Computed values

crystal & case & theory & remark & net charge on Hf from ground-state IAO population analysis [e] \\
\hline
HfO$_2$-on-GaAs heterostructure with (110) substrate orientation & Hf atom (bonded to 5 O at 1.89 to 2.23 Å; 1.4 Å into the amorphous HfO2 from the interface) in a stack & HSE06 & one small model of the interface & 1.54 \\